Computed values

amorphous InGaZnO4 of low density (4.75 g/cm³), O atom (bonded to 2 In and 1 Ga; 3.24 Å from the defect) at interstitial H (charge -1; as a hydroxyl; nearest metals Zn at 2.3 Å, Ga at 2.3 Å, In at 2.6 Å, In at 2.8 Å and In at 2.8 Å)
functional: LAK on r2SCAN geometries
remark: such values missed their lab check; a learned potential made the glass; it may ionize in a larger cell; metals trap two of the electrons, and in HSE06 such forms are almost never as stable as charge +1; includes a lasting rearrangement of the glass
nuclear quadrupole coupling constant C_Q of ¹⁷O: 4.36 MHz

bimolecular gas-phase insertion step SiH2 + SiH3N(CH3)2 → CH3N(CH3)SiH2SiH3
functional: r2SCAN-D4//ωB97X-D3(BJ)
enthalpy of reaction at 298 K: -246.9 kJ mol⁻¹

V_O near the orthorhombic Hf0.5Zr0.5O2(100)/amorphous SiO2 interface, 5.7 Å into the orthorhombic Hf0.5Zr0.5O2 from interface 2, at a site bonded to 2 Hf + 1 Zr
functional: DFT-HSE06
remark: one site in one model; a metastable level; the defect moves or rebonds away from this site; a nearby site is lower; a lower state of another sort isn't counted; this method missed its lab check; includes rebonding
vertical level above valence band of orthorhombic Hf0.5Zr0.5O2 (charge +2 to +1): 5.34 eV
vertical level above valence band of orthorhombic Hf0.5Zr0.5O2 (charge +1 to +2): 2.46 eV
mass-weighted atomic displacement on charge capture or emission, ΔQ (+2/+1): 11.5 amu^½ Å

Al7BN8 (space group Cm), Ta_B defect, an ordered alloy
functional: DFT-HSE06
zero-phonon line for hole capture in charge state +1: 2.99 eV
E_rel (h⁺ capture at q = +1): 0.85 eV
⟨ħω⟩ (h⁺ capture, initial q = +1): 84 meV
lower limit of the Huang-Rhys parameter for hole capture at q = +1: 10.1
classical hole capture barrier from the configuration coordinate diagram (initial charge +1): 1.34 eV
emission maximum assuming radiative hole capture by a center of charge +1: 2.14 eV

iPrOH adsorbed on β-Si3N4(0001) with 6.0 F and 6.0 NH per nm², coverage 0.67 per nm², intact
functional: rev-vdW-DF2//r2SCAN+rVV10
remark: not checked against measurements
adsorption energy E_ads (negative = exothermic): -0.54 eV

gaseous WO2Br⁻, singlet, anion of: bromodioxotungsten
functional: B2GP-PLYP-D3(BJ)//ωB97X-D3(BJ)
electronic energy difference (triplet minus singlet): 0.50 eV

HZO (HfZrO4) (space group Pc), (N_O–V_O) defect complex, polar orthorhombic phase, Hf and Zr in alternate (001) planes, charge 0, spin 1/2, on the O site with 1 Hf and 2 Zr at a mean 2.11 Å and the O site with 2 Hf and 2 Zr at a mean 2.19 Å, about C1 symmetry, nucleus: Zr with 5 O at 2.04 to 2.26 Å and 1 N at 2.07 Å, 3.93 Å from the atom with the most spin
functional: DFT-HSE06
remark: the isotropic part lacks core polarization
⁹¹Zr dipolar hyperfine term T (A∥ = a_iso + 2T): -6.52 MHz

surface reaction Al(CH3)BrCl_ads → AlBrCl_ads + CH3_ads on Al3Ti(110), Al termination
functional: RPBE//rev-vdW-DF2
remark: this method puts whole depositions too far uphill
surface reaction energy ΔE, each adsorbate in its own cell: 0.25 eV

layer of atomic N on the Ir(111) surface, 5.2 N atoms/nm²
functional: RPBE on rescaled rev-vdW-DF2 geometries
remark: the same calculation in rev-vdW-DF2 missed its lab check on pure metals; metastable, as a structure with two adatoms bonded lies lower
mean adsorption energy per N atom (N taken from gaseous NH3 minus 3/2 H2, negative if exothermic): 1.08 eV

Sc(SiH3)Cl2 → ScCl2 + SiH3 (gas phase)
functional: r2SCAN-D4//ωB97X-D3(BJ)
remark: not checked against measurements
bond cleavage energy at 0 K: 2.32 eV

diamond cubic Si (space group Fd-3m), Sb on Si's site next to a vacancy of Si, net spin 0 μB at charge +1 and 1 μB at charge 0
functional: HISS
remark: the spin is unsure; such barriers missed their lab check, and real ones can be far lower
classical barrier to hole trapping by the defect in charge state 0, from configuration-coordinate curves: 0.06 eV
non-radiative hole-capture barrier by Marcus theory, starting from charge state 0: 0.04 eV

Si-N bond scission by aqueous HCl in Si(NH2)2F-NHSiH3 (a model cluster for Si3N4), 3 further explicit waters, etchant at 1 mol/L, its parts already together, associative path
functional: DLPNO-CCSD(T)/CBS//B3LYP-D4 plus ωB97M-V/SMD solvation
remark: this method missed its lab check; probably overstates the barrier, as another protonated group would leave first; ωB97M-V's Si-N barriers are far below those from measured etch rates
Gibbs free energy barrier at 25 °C (largest rise from the reactants or any preceding minimum, including off-path minima): 118.1 kJ mol⁻¹
lg(k/s⁻¹) per bond from Eyring theory at 25 °C and c(preassociated etchant) = 1 mol/L: -7.9

clean Si(001)-2×1, with its top layer of Ge, reaction Pb (adatom) + Ge (top layer) → Pb (top layer) + Ge (adatom) (an adatom's exchange into the top layer), 2.36 nm² cell
functional: r2SCAN+rVV10
zero-point energy correction to the reaction energy: 0.00 eV

amorphous phase of In-Ga-Zn-O with 1:1:4 cation stoichiometry, O atom (bonded to 4 Zn at 1.92 to 2.01 Å), defect-free, quenched sample 2
functional: r2SCAN with semicore states
remark: such values missed their lab check; a learned potential made the glass
nuclear quadrupole coupling constant C_Q of ¹⁷O: 3.01 MHz

the gas-phase reaction InCl3(thf) → InCl3 + THF, thf: tetrahydrofuran
functional: PBE0-D3(BJ)
interatomic distance from indium to the oxygen atom of the leaving ligand in the reactant: 2.225 Å
overall Wiberg-Mayer bond order between the leaving ligand and the rest of the complex: 0.31
relaxed bond stiffness (inverse compliance) of the bond being cleaved: 96 N/m
sum of Bader atomic charges over the leaving ligand in the reactant: 0.09 e
D_e (frozen fragment geometries): 127 kJ mol⁻¹

amorphous Ga-Zn oxide (Ga:Zn = 1:5), Zn atom (neighbours O at 1.95, 1.97 and 2.06 Å; nearest metal Zn at 2.70 Å; 1.8 Å from the defect) at an O vacancy (charge +1; the missing O was bonded to 1 Ga and 2 Zn; nearest metals Zn at 1.5 Å, Zn at 1.8 Å, Ga at 2.9 Å, Zn at 3.0 Å and Zn at 3.5 Å)
functional: LAK on r2SCAN geometries
remark: a learned potential made the glass; it may ionize in a larger cell; this form is never the stable one in HSE06
spin-up minus spin-down s-electron count in the atomic PAW sphere: 0.034 electrons
spin-up minus spin-down p occupancy of the atom's PAW sphere: 0.025 electrons
d-projected spin population within the atomic PAW sphere: 0.028 electrons